First-principles data

At the r²SCAN+rVV10 level, a single Co adatom on the Mo(110) surface alloy with 25 at.% Pd in the outermost layer (remark: functionals disagree on its spin; the added element's arrangement is assumed) shows a distance to the nearest Mo atom (at the easiest hop's saddle) of 2.36 Å, a height above the clean surface's outermost atom (at the easiest hop's saddle) of 1.80 Å, a Bader charge (at the easiest hop's saddle) of 0.04 e and a magnitude of its Hirshfeld spin moment (at the easiest hop's saddle) of 2.26 μB.